Compound; Space group; Case; Method; Result
cubic Co3NiSi8; Pm-3m, #221; -; PBEsol; D(E) averaged from about 0.4 eV below to about 0.4 eV above E_F 0.266 states/eV per atom
monoclinic Ti3MoN2; C2, #5; -; optB88-vdW; D(E) averaged from about 0.4 eV below to about 0.4 eV above E_F 0.717 states/eV per atom
trigonal TaNbCN; P3m1, #156; phosphorus substitutional on carbon (P_C), site fraction 1/9; SCAN; D(E) averaged from about 0.4 eV below to about 0.4 eV above E_F 0.365 states/eV per atom
orthorhombic NiAl7; Fmmm, #69; -; PBE+rVV10L; D(E) averaged from about 0.4 eV below to about 0.4 eV above E_F 0.380 states/eV per atom
hexagonal Hf5ZrN6; P-6m2, #187; -; PBE; D(E) averaged from about 0.4 eV below to about 0.4 eV above E_F 0.249 states/eV per atom
Ba2LaCu3O7; Pmmm; N substituting for O (site 2 of 4), 14.3% N; RPBE; D(E) averaged from about 0.4 eV below to about 0.4 eV above E_F 0.430 states/eV per atom
hexagonal GdCo3Ni2; P6/mmm, #191; -; r2SCAN; "D(E) averaged from about 0.4 eV below to about 0.4 eV above E_F 1.008 states/eV per atom; degree of spin polarisation around E_F -70.14 %; maximum local spin moment 6.641 Bohr magnetons"
ZrTiPb2; Pmma; -; revPBE; D(E) averaged from about 0.4 eV below to about 0.4 eV above E_F 0.642 states/eV per atom
orthorhombic ScTaPb4; F222, #22; -; PW91; D(E) averaged from about 0.4 eV below to about 0.4 eV above E_F 0.600 states/eV per atom
Zr3CN; R3c; neutral C vacancy, 30-atom cell; PBE; D(E) averaged from about 0.4 eV below to about 0.4 eV above E_F 0.650 states/eV per atom
nickeline (nickel monoarsenide); -; (11-20) facet, film thickness 9.1 Å; LDA; D(E) averaged from about 0.4 eV below to about 0.4 eV above E_F 0.591 states/eV per atom
orthorhombic Mn2Co2N; Cmmm, #65; hydrogen substitutional on nitrogen (H_N), site fraction 1/5; r2SCAN; "D(E) averaged from about 0.4 eV below to about 0.4 eV above E_F 0.545 states/eV per atom; degree of spin polarisation around E_F 0.05 %; cell spin magnetic moment 40.28 Bohr magnetons; maximum local spin moment 2.609 Bohr magnetons"
trigonal Co2NiSi6; P-3m1, #164; indium substitutional on silicon (In_Si) (next to 1 Co and 3 Ni), doped with 16.7% indium; PBE+SOC; D(E) averaged from about 0.4 eV below to about 0.4 eV above E_F 0.346 states/eV per atom
TiPtS4; P-3m1; In substituting for Ti, 1 in 4; PBE+D3(BJ); D(E) averaged from about 0.4 eV below to about 0.4 eV above E_F 0.180 states/eV per atom
TaWMo2S8; P3m1; -; rev-vdW-DF2; D(E) averaged from about 0.4 eV below to about 0.4 eV above E_F 0.188 states/eV per atom
MgAu2PbSn2; R3m; Ge substituting for Sn (3-fold site), 25% Ge; LDA; D(E) averaged from about 0.4 eV below to about 0.4 eV above E_F 0.391 states/eV per atom